Calculated properties

* monoclinic LiSr2Fe2N3 in C2/c, Co-on-Fe substitution, 1/8 substitution: r2SCAN+rVV10 net spin magnetization integrated over the cell 1 μB, maximum local spin moment 2.670 μB
* wurtzite AlP in P63mc, (11-20)-oriented surface, 11.6 Å slab: HSE06@PBE E_vac − E_CBM 3.57 eV